Calculated properties

## Ag3TeBr [Cc]
r2SCAN with spin-orbit coupling results
band gap with spin-orbit coupling in r2SCAN: 0.99 eV

## Heusler AuCuZn$_{2}$ [Fm$\bar{3}$m, #225]
DFT (r2SCAN) results
energy of formation: -0.16 eV per atom

## monoclinic Cl$_{2}$ISi$_{6}$ [C2/m, #12]
r2SCAN+rVV10 results
energy of formation: -0.41 eV per atom

## orthorhombic CuHfKSe$_{4}$Zn [Ama2, #40]
r2SCAN+rVV10 results
net moment: 0.00 μB per atom

## cubic AlH$_{6}$LiSr [F$\bar{4}$3m, #216]
DFT (r2SCAN) results
hydrostatic piezoelectric coefficient: 0.0 pC/N
largest piezoelectric shear coefficient: 0.8 pC/N
largest coupling of a shear thickness vibration: 0.0 %

## trigonal Ba$_{9}$O$_{24}$P$_{4}$V$_{2}$ [P$\bar{3}$m1, #164]
DFT (r2SCAN) results
net moment: 0.00 μB per atom

## tetragonal STa$_{3}$ [P4/nmm, #129]
DFT (r2SCAN) results
volume: 17.7 Å³ per atom

## cubic NSc$_{3}$Tl [Pm$\bar{3}$m, #221]
DFT (r2SCAN) results
calculated band gap: 0.00 eV

## monoclinic Ge$_{2}$Te$_{3}$Tl$_{2}$ [C2, #5]
r2SCAN+rVV10 results
volume: 32.1 Å³ per atom

## orthorhombic BiBr$_{2}$O$_{2}$Y [Pmma, #51]
r2SCAN+rVV10 results
Fröhlich coupling α of the electrons: 2.51
binding of the electrons' large polaron: 88.8 meV
Fröhlich coupling α of the holes: 3.29
binding of the holes' large polaron: 117.7 meV
static permittivity behind the polarons: 20.2
mean energy of the longitudinal polar phonons: 35 meV

## orthorhombic B$_{2}$NiW [Pnma, #62], (001) slab, NM calculation
DFT (r2SCAN) results
surface energy: 2.50 J/m²

## rhombohedral B$_{2}$CNb$_{2}$ [R$\bar{3}$m, #166]
r2SCAN+rVV10 results
bulk modulus: 306 GPa
shear modulus: 199 GPa
Young's modulus: 490 GPa

## cubic HgF$_{2}$ (mercury(II) fluoride) [Fm$\bar{3}$m, #225]
DD-r2SCANH with spin-orbit coupling results
excess of the least direct gap over the band gap by DD-r2SCANH: 0.00 eV

## tetragonal BeNaP [P4/nmm, #129]
G₀W₀@r2SCAN results
calculated least direct gap by G0W0 with spin-orbit coupling: 2.80 eV
calculated excess of the least direct gap over the band gap by G0W0 with spin-orbit coupling: 0.06 eV

## hexagonal GaO$_{3}$Rh [P6$_{3}$/mmc, #194], temperature: 300
Boltzmann equation in r2SCAN results
mean lattice thermal conductivity in r2SCAN at 300 K: 66.2 W/(m K)
lattice thermal conductivity in its worst direction at 300 K by the Boltzmann equation in r2SCAN: 41.40 W/(m K)
ratio of the best direction's lattice thermal conductivity to the worst's at 300 K by the Boltzmann equation in r2SCAN: 1.90
mean width of the phonons, as a share of their frequency, at 300 K by the Boltzmann equation in r2SCAN: 0.7 %
share of the lattice thermal conductivity that is tunnelling between modes at 300 K by the Boltzmann equation in r2SCAN: 0.0 %

## hexagonal BaBiPt [P$\bar{6}$m2, #187]
r2SCAN+rVV10, for the best-conducting or the mean polarisation results
energy of the lowest plasmon for the best-conducting or the mean polarisation: 2.79 eV

## rhombohedral Ba$_{3}$F$_{6}$K [R$\bar{3}$m, #166]
DFT (r2SCAN) results
width of the clear window above the lowest plasmon: 7.78 eV
width of the hyperbolic range of photon energy: 1.11 eV
chroma C*: 18
lightness L*: 38
redness a*: -6
yellowness b*: -17

## monoclinic C$_{2}$N$_{2}$O$_{5}$Ti$_{2}$ [Cm, #8]
r2SCAN+rVV10 results
static permittivity: 22.5

## monoclinic BaPbS$_{2}$ [Pm, #6]
r2SCAN+rVV10, averaged at 300 K results
mean hole mass: 0.43 mₑ

## rhombohedral Au$_{4}$Hg$_{2}$MgPr$_{2}$ [R$\bar{3}$m, #166]
DFT (r2SCAN) results
remark: 4f moments left out
net moment: 0.00 μB per atom

## rhombohedral PPdSb$_{6}$ [R$\bar{3}$m, #166]
DFT-LDA results
density: 7.52 g/cm³
states at Fermi level: 0.46 per eV per atom

## rhombohedral Mg$_{3}$As$_{2}$ (magnesium arsenide) [R$\bar{3}$c, #167]
DFT (r2SCAN) results
energy of formation: -0.72 eV per atom
experimental value: Mg3As2 (phase not stated): formation enthalpy = -88.8 kcal/mol (298 K)

## Na2PdAs2 [Cmcm]
r2SCAN+rVV10 results
static permittivity: 19.9

## tetragonal CsKNa$_{2}$Te$_{2}$ [P4mm, #99]
r2SCAN+rVV10 results
volume: 37.3 Å³ per atom